Computed values

1. bare β-Si3N4 (0001) surface, surface N atom (bonded to 2 Si, and to Si of the adsorbate; 0.2 Å below the adsorbate-free surface's top heavy atom; one of 2 alike) beside reacted Si2Cl6 (split into Cl4Si2 (on N and Si) and 2 × Cl (on Si)), adsorption density 0.67 nm⁻²: HSE06 ΔSCF on r2SCAN+rVV10 geometries (remark: its lab check passed, but had no case like this; the surface is metastable, as it has a lower form; other products may be lower) core-level N 1s binding energy (from the vacuum level of the adsorbate-free surface, calibrated to one measured line) 403.68 eV, core-level N 1s binding-energy shift (relative to the substrate's own line) 1.02 eV